Calculated properties

1. α-cristobalite SiO2(101) with 4.9 single silanols per nm², band of the bend of OH bonded to two Hf (mixed with the Hf-O stretch of OH bonded to two Hf; the lower in wavenumber of 2 such; one mode per cell) at the reacting site after the step Hf-O-H* + HfCl4 → Hf-O-HfCl3* + HCl (earlier: HfCl4 binds at O-H and loses Cl as HCl, then H2O replaces the grafted group's Cl with OH, releasing HCl (three times)), 1.6 nm² cell: r2SCAN+rVV10 (remark: the product may have lower forms) contrib. of named motion to band 68 %
2. otherwise H-covered Si(110), band of the Ge-Si stretch of SiH2 bonded to Cl and Ge (mixed with the motion of the slab's own bonds; one mode per cell) at the reacting site after the step SiH2Cl2(g) → SiH2Cl* + Cl* (at two bonded surface atoms (bare Ge and bare Ge)), 1.3 nm² cell: r2SCAN+rVV10 (remark: the product may have lower forms; less sure, as it couples to atoms that were held) contrib. of named motion to band 73 %
3. β-Si3N4(0001) surface terminated with 6.0 NH2 and 6.0 NH per nm², band of the umbrella of CH3 bonded to C (2 modes per cell) at the reacting site after the step N-H* + Hf(MeCp)2Me(OMe) → N-Hf(MeCp)2(OMe)* + CH4, cell area 1.5 nm²: r2SCAN+rVV10 (remark: the product may have lower forms) contrib. of named motion to band 75 %
4. hydroxylated α-Al2O3(0001), with 15.3 bridging OH per nm², band of the twist of SiH2 bonded to Cl and O (mixed with the bend of OH bonded to two Al; one mode per cell) at the reacting site after the step O-H* + SiH2Cl2 → O-SiH2Cl* + HCl, 1.4 nm² cell: r2SCAN+rVV10 (remark: the product may have lower forms) contrib. of named motion to band 53 %
5. hydroxylated monoclinic HfO2(-111) with terminal and bridging OH densities of 2.3 and 2.3 nm⁻² respectively, band of the rock of CH3 bonded to Si (the higher in wavenumber of 2 such; 3 modes per cell) at the reacting site after the step O-H* + SiMe2(NMe2)2 → O-SiMe2(NMe2)* + HNMe2, cell area 1.3 nm²: r2SCAN+rVV10 (remark: the product may have lower forms) contrib. of named motion to band 72 %